Calculated properties

When C penetration into TiSi(210) (Si/Ti termination) (axes b < c < a, 1.0 C atoms/nm², from its most stable site on the surface to that up to 2.15 Å deep) is calculated with BEEF-vdW on rescaled rev-vdW-DF2 geometries (remark: not checked against measurements), the overall electronic energy barrier (w/o ZPVE) is 0.58 eV. When the reaction Hf(CH3)(NH3)Cp2* → Hf(CH3)(NH2)Cp2* + H* on Hf/N-terminated HfN(100) is calculated with optB88-vdW//rev-vdW-DF2 (remark: the same calculation in rev-vdW-DF2 missed its lab check), the Ea from the adsorbed reactant is 0.50 eV. When the gas-phase ion-pair formation e⁻ + Fe(CO)3(OH2) → Fe(CO)2(OH2)⁻ (as loosely held pieces) + CO⁺ + e⁻ is calculated with CCSD(T)//ωB97X-D3(BJ) (remark: not checked against measurements; some of this molecule's thresholds have a large triples correction; spin-contaminated; a ground state's spin is unsure), the thermodynamic energy threshold E_thr at 0 K is 15.08 eV. When a shorted capacitor of polar (Pca21) Hf0.5Zr0.5O2 (001) between Ti-ended TiN(111) electrodes (8 cation planes thick, ordered alloy, rock-salt TiN strained to fit the film, abrupt single-domain model, polarization counted from cubic fluorite, with Ru in place of the metal of the electrode's first plane at its top interface, polarized away from the top interface) is calculated with r2SCAN+rVV10 (remark: not checked against measurements; the film became distorted at an interface; the reference film became distorted at an interface), the shift of the top interface's electron barrier from the unmodified interface's is 0.41 eV.